DFT results

Calculations on Cr<sub>2</sub>GeC MAX phase with r²SCAN yield a formation energy of 0.0 eV per atom. With r2SCAN+U, we obtain for ScZrMoO<sub>6</sub> (P4<sub>2</sub>nm, #102) a rms displacement at 298 K (Sc, c) of 0.065 Å, a rms displacement at 298 K (Sc, perpendicular to c) of 0.074 Å, a rms displacement at 298 K (Zr, c) of 0.065 Å, a rms displacement at 298 K (Zr, perpendicular to c) of 0.075 Å, a rms displacement at 298 K (Mo, c) of 0.057 Å and a rms displacement at 298 K (Mo, perpendicular to c) of 0.060 Å. With r2SCAN+rVV10, we obtain for antifluorite Rb<sub>2</sub>Se an isochoric specific heat at 298 K of 0.296 J/(g K). With r²SCAN, we obtain for Zn<sub>3</sub>Ti<sub>2</sub>O<sub>7</sub> (Cmc2<sub>1</sub>, #36) (remark: without LO-TO splitting) a highest zone-center phonon of 757 cm⁻¹.